Simulation summary

We ran B3LYP-D4/C-PCM with no outer waters on [Au(C2H9N2)(OH)]⁺(aq) (linear, singlet, ligand bound by 1 amine N, protonated at amine N; ligand, in any protonation state: ethylenediamine) and found that its bond length from Au to the ligand's amine N is 2.077 Å and its bond length from Au to hydroxide is 2.011 Å.
We ran HSE06 ΔSCF on r²SCAN geometries on the oxygen–tin complex (O_i–Sn_In) in cubic indium oxide (charge +1, on the In site with 6 O at 2.13 to 2.23 Å, atom: O with 1 O at 1.49 Å, 1 Sn at 2.02 Å and 1 In at 2.22 Å, part of the defect) (remark: such values missed their lab check) and found that its core-level O 1s binding-energy shift (relative to the perfect crystal) is 2.62 eV.
We ran ωB97M-V//ωB97X-D3(BJ) on the gas-phase ion-pair dissociation e⁻ + SiO(OH) → Si(OH)⁺ + O⁻ + e⁻ (remark: not checked against measurements) and found that its thermochemical threshold energy at 0 K is 10.59 eV.
When the recoil ejection of F from the surface of F-terminated Si(100)-(2×1) (one F per dimer atom) (kick 25° from the outward normal at a random open azimuth to the F atom, which has 1 F-Si bond to the surface and is outermost, 1.18 nm² cell at 0 K) is calculated with PBEsol on r²SCAN geometries (remark: the same calculation in r2SCAN missed its lab check on differences between elements' cohesive energies), the frozen-atom removal energy (to take neutral F far away with every atom frozen) is 6.09 eV.